Simulation summary

* AlBiCl6 (P312): MN12-SX calculated Eg 4.7 eV
* In4PAs2Sb (P-4m2): PBEsol (remark: without LO-TO splitting) ω_max(Γ) 288 cm⁻¹
* Ag2FeVS4 (Amm2), at the lattice parameters of Ag2FeSnS4: PBEsol magnetic moment per atom 0.1 μ_B/atom
* L12 TaIr3: PBEsol room-temperature resistivity 8 micro-ohm cm
* Sn6STe5 (P-3m1), (10-10)-plane biaxial strain: -1.5%: r2SCAN c-axis lattice parameter 21.39 Å, theoretical density 6.296 g/cc, average nearest-neighbor distance 3.094 Å, smallest first-neighbour distance of tellurium 3.148 Å, largest Te–ligand distance in the first coordination shell 3.179 Å, lattice strain Δd/d0 of the (10-10) planes 1.323 %
* AgHg2ScSe3S (Cm), on the lattice of AgHg2GaSe3S: r2SCAN (remark: without LO-TO splitting) ω_max(Γ) 355 cm⁻¹
* Pb5S2Se2Te (R3m), -1% uniaxial strain along [0001]: HSE06 (remark: without LO-TO splitting) ω_max(Γ) 223 cm⁻¹
* MgZn3Se2Te2 (P3m1), at 6 GPa: PBEsol calculated Eg 0.9 eV
* In4NPAs2 (R3m), +2% strain along the [1-100] axis, no transverse cell relaxation: r2SCAN (remark: without LO-TO splitting) ω_max(Γ) 498 cm⁻¹
* Rb2SrMgBi2 (P-4m2), on the lattice of Cs2SrMgBi2: HSE06 minimum optical phonon frequency ω_min at the Γ point (imaginary modes negative) 41.15 cm⁻¹
* MgIn2Cl4 (C2/m): r2SCAN (remark: doubtful: it includes the strain energy of another functional's geometry) E_form -1.5 eV/atom
* half-Heusler TaIrSn: rev-vdW-DF2 hole conductivity effective mass (directional harmonic mean) 0.714 m_0
* VFe2 (I4/mmm): PBEsol (remark: doubtful; without LO-TO splitting) ω_max(Γ) 292 cm⁻¹
* In4Sb3Se (I-42m): GAM E_form -0.1 eV/atom
* Cs4Au2PBi (Amm2): HSE06 calculated lowest direct band-gap energy E_dir 1.587 eV
* Ta2Ge (I4/mcm): vdW-DF-C09 DOS within ~0.2 eV of EF 0.609 states/eV per atom